Calculated properties

Within GW (G0W0@r2SCAN), GaN (Fm-3c) (start: r²SCAN) is found to have a calculated energy band gap of 3.67 eV. When GaN (2H, P63mc) is measured, the band gap is 3.4 eV.